First-principles data

short-circuited MIM structure (insulator: wurtzite AlN(0001), electrodes: NiSi2(110)), 8 cation planes thick, fluorite-type NiSi2 strained to fit the film, abrupt single-domain model
functional: r2SCAN+rVV10
remark: not checked against measurements; an electrode reconstructed
out-of-plane zero-field polarization of the structure in the film's middle (counted from the layered hexagonal structure): 137.1 μC/cm²
electric displacement field in the film's middle: 138.7 μC/cm²
out-of-plane strain in the film's middle (relative to the bulk at the same in-plane lattice): 0.3 %

octafluorocyclobutane adsorbed on fluorinated α-Al2O3(0001), with 15.3 bridging F per nm², coverage 0.73 per nm², intact
functional: ωB97M-V//r2SCAN+rVV10
remark: not checked against measurements
adsorption energy (negative if bound): -0.32 eV